Computed values

1. CeGa6 (P4/nbm, no. 125): r2SCAN meta-GGA optical reflectivity R at 450 nm 62 %, optical reflectivity R at 550 nm 61 %, optical reflectivity R at 633 nm 59 %, optical reflectivity R at 650 nm 58 %
2. Sc6Os7Al16 (Fm-3m, no. 225): r2SCAN meta-GGA optical reflectivity R at 450 nm 44 %, optical reflectivity R at 550 nm 50 %, optical reflectivity R at 633 nm 51 %, optical reflectivity R at 650 nm 51 %
3. IrP4 (P21/c, no. 14): r2SCAN meta-GGA optical reflectivity R at 450 nm 38 %, optical reflectivity R at 550 nm 32 %, optical reflectivity R at 633 nm 35 %, optical reflectivity R at 650 nm 36 %
4. Y6Mg5Ag (Cmmm): r2SCAN meta-GGA optical reflectivity R at 450 nm 53 %, optical reflectivity R at 550 nm 52 %, optical reflectivity R at 633 nm 55 %, optical reflectivity R at 650 nm 55 %
5. Sr2RhAu3Ge4 (P-4m2, no. 115): r2SCAN meta-GGA optical reflectivity R at 450 nm 42 %, optical reflectivity R at 550 nm 50 %, optical reflectivity R at 633 nm 62 %, optical reflectivity R at 650 nm 63 %
6. BaCo2Si2 (I4/mmm, no. 139): r2SCAN meta-GGA optical reflectivity R at 450 nm 41 %, optical reflectivity R at 550 nm 38 %, optical reflectivity R at 633 nm 41 %, optical reflectivity R at 650 nm 45 %
7. LaMgAgIn (F-43m, no. 216): r2SCAN meta-GGA optical reflectivity R at 450 nm 55 %, optical reflectivity R at 550 nm 58 %, optical reflectivity R at 633 nm 63 %, optical reflectivity R at 650 nm 63 %
8. Mg3Ag5 (P4/mmm, no. 123): r2SCAN meta-GGA optical reflectivity R at 450 nm 64 %, optical reflectivity R at 550 nm 81 %, optical reflectivity R at 633 nm 87 %, optical reflectivity R at 650 nm 88 %
9. Sc2Ni2Cu (Immm): r2SCAN meta-GGA optical reflectivity R at 450 nm 55 %, optical reflectivity R at 550 nm 55 %, optical reflectivity R at 633 nm 52 %, optical reflectivity R at 650 nm 52 %
10. RuRhZnSb (F-43m, no. 216): r2SCAN meta-GGA optical reflectivity R at 450 nm 41 %, optical reflectivity R at 550 nm 57 %, optical reflectivity R at 633 nm 55 %, optical reflectivity R at 650 nm 54 %
11. YIr4Sn6 (I-42m): r2SCAN meta-GGA optical reflectivity R at 450 nm 47 %, optical reflectivity R at 550 nm 43 %, optical reflectivity R at 633 nm 41 %, optical reflectivity R at 650 nm 41 %
12. Ti2Rh3Ir3 (Pm, no. 6): r2SCAN meta-GGA optical reflectivity R at 450 nm 67 %, optical reflectivity R at 550 nm 62 %, optical reflectivity R at 633 nm 61 %, optical reflectivity R at 650 nm 61 %